Crystal; Case; Functional; Remark; E_act vs. separately adsorbed reactants [eV]
reaction IrCl(CO)3* + Zn* → Ir(CO)3* + ZnCl* on Ir(111) precovered with 15.5 Zn per nm²; surface cell area 1.03 nm²; rev-vdW-DF2; "this method missed its lab check on clean surfaces' barriers; it may split as it lands; the barrier may be too low, as DFT didn't follow the whole path; DFT didn't follow the whole path"; 0.14
reaction of adsorbed cyclo[C(CHCHO)CHCHCHCH] with adsorbed O to adsorbed cyclo[C(CHCO)CHCHCHCH] and OH on Rh(100); -; r²SCAN+rVV10//rev-vdW-DF2; the same calculation in rev-vdW-DF2 missed its lab check; 1.19